Calculated properties

compound, case, method, remark, result
Re single atom on a free-standing 1H-MoS2 monolayer with a single O-for-S substitution in the top S layer, where it lands from below, r²SCAN+rVV10, -, Bader charge of Re 0.68 e; Hirshfeld moment of Re 1.67 μB; net spin moment 3 μB; shortest Re-S distance 2.21 Å; shortest Re-Mo distance 2.82 Å
O at the Σ5 (310)[001] symmetric tilt grain boundary of Rh (fcc), "interstitial, 4.38 solute atoms per nm²", DFT (r2SCAN), the solute changed the boundary's structure, "shortest O-Rh distance 1.96 Å; Bader charge of the O solute -0.88 e; expansion normal to the boundary, relative to the clean one 0.30 Å"
amorphous InGaZnO4 (cooled at 270 K/ps), "Ga atom (bonded to 4 O; to 5 O without the defect; 2.37 Å from the defect) at interstitial H (charge -1; as H on metal; nearest metals Zn at 1.6 Å, Ga at 2.4 Å, Ga at 2.6 Å, Zn at 3.3 Å and Zn at 3.4 Å)", HSE06 on r²SCAN geometries, such values missed their lab check; a learned potential made the glass; usually not the lowest form at this charge; includes a lasting rearrangement of the glass, quadrupole coupling C_Q of ⁷¹Ga -21.1 MHz
Si(100)-(2×1) with H-Si-Si-H surface dimers, "reaction Si-H* + Hf(MeCp)2Me(OMe) → Si-Hf(MeCp)2(OMe)* + CH4 (ligand exchange on a hydrogen-ended surface), 1.18 nm² cell", HSE06-D3(BJ)//r²SCAN+rVV10, not checked against measurements, "adsorption energy before reaction (negative if bound) -0.82 eV; reaction energy (from the separated reactants to the separated products) -1.37 eV; reaction energy (from the separated reactants to the separated products, at the best site found) -1.58 eV; reaction energy (from the separated reactants to the adsorbed products, before desorption) -0.91 eV"
"freestanding (100)-oriented Hf0.5Zr0.5O2 thin film 6 cation layers thick, cut from the ferroelectric orthorhombic Pca2_1 phase", "polar axis c, Hf and Zr in alternate planes, 2×1 cell, bare", r²SCAN+rVV10, not checked against measurements, mean bond length of O bound to 2 cations (at the polarization's negative face) 1.96 Å; mean Bader charge of O bound to 2 cations (at the polarization's negative face) -1.22 e; mean bond length of O bound to 3 cations (at the polarization's negative face) 2.10 Å; mean Bader charge of O bound to 3 cations (at the polarization's negative face) -1.33 e; mean bond length of O bound to 4 cations (at the polarization's negative face) 2.20 Å; mean Bader charge of O bound to 4 cations (at the polarization's negative face) -1.36 e
metal-insulator-metal stack of monoclinic (010) ZrO2 with (001) TiN electrodes, model's 8 Zr atoms bonded to six O in the monoclinic ZrO2(010) in a stack, PBEsol on r²SCAN geometries, "atoms' shifts narrowly missed their lab check; one small model of the interface; the stack has a lower, rebuilt form; the stack's own moments are left out; the shift's zero is unsure by a few tenths of an eV", mean initial-state Zr 3d binding-energy shift (relative to the mean line 3 to 5.5 Å from the metal in the monoclinic ZrO2(010)) 0.02 eV; lowest initial-state Zr 3d binding-energy shift (relative to the mean line 3 to 5.5 Å from the metal in the monoclinic ZrO2(010)) -0.40 eV; highest initial-state Zr 3d binding-energy shift (relative to the mean line 3 to 5.5 Å from the metal in the monoclinic ZrO2(010)) 0.43 eV
non-polar orthorhombic (Pbcn) HfO2 with uncompensated vacancies on 3.12% of the O sites, "stress-free, Hf32O62 cell", r²SCAN+rVV10, -, mean Bader charge of Hf 2.66 e; mean Bader charge of O -1.37 e
an isolated pair of neutral N atoms, "lowest electronic state found, classical scattering by the repulsive part of the potential, by centre-of-mass energy", scalar-relativistic ωB97M-V, not checked against measurements, momentum-transfer cross section (at 100 eV) 1.10 Å²; momentum-transfer cross section (at 300 eV) 0.629 Å²; momentum-transfer cross section (at 1000 eV) 0.235 Å²; momentum-transfer cross section (at 3000 eV) 0.0776 Å²
Hf0.5Zr0.5O2 (Pca2₁) doped with Ti at 6.25% of the cation sublattice, "(001) film at +2% biaxial strain, one quasi-random Hf15Zr15Ti2O64 cell, uniform polarization reversal with oxygen crossing the cation planes, through Pbcm", DFT (PBEsol), not checked against measurements, "switching barrier 153.2 meV per formula unit; energy of the reversed state relative to the start, with the dopants left in place 0.5 meV per formula unit; spontaneous polarization (half the charge switched along c) 73.7 μC/cm²"
dangling bond of C3≡Si• type near the Al2O3/4H-SiC(0001) interface, "0.8 Å into the 4H-SiC from interface 1, the Si face, (0001), of 4H-SiC against Al2O3, total charge 0, reaction: Si• + HF → Si-F + H", HISS, one path at one site in one model; a route with other bond changes is lower; not checked against measurements, forward barrier 1.10 eV; reverse barrier 0.84 eV
HF-assisted hydrolysis of the B–F bond of [B(OH)F2-F]⁻ in aqueous solution, "3 further explicit waters, etchant at 1 mol/L, dissociative path", PBE0-D3(BJ)/SMD//B3LYP-D4, this method missed its lab check, "Gibbs energy of the reactant complex relative to the separated reactants (25 °C) 16.9 kJ/mol; Gibbs energy of the first transition state relative to the separated reactants (B-F breaks and H transfer, 25 °C) 78.5 kJ/mol; Gibbs energy of the intermediate relative to the separated reactants (with the bond broken and nothing in its place, 25 °C) 74.0 kJ/mol; Gibbs energy of the product complex relative to the separated reactants (25 °C) 29.9 kJ/mol"
amorphous oxide of In and Ga in the atomic ratio 1:1, "H atom (neighbours Ga at 1.61 Å (which has 3 O), In at 2.32 Å (5 O), In at 2.34 Å (4 O); nearest O at 2.71 and 2.82 Å) at an O vacancy holding two H (charge 0; as two H on metals; the missing O was bonded to 2 In and 1 Ga; nearest metals Ga at 1.9 Å, In at 2.1 Å, In at 2.2 Å, Ga at 3.6 Å and In at 3.7 Å)", DFT (r2SCAN), "such values missed their lab check, which had only other elements; a learned potential made the glass", quadrupole coupling C_Q of ²H 0.071 MHz; field-gradient asymmetry η 0.22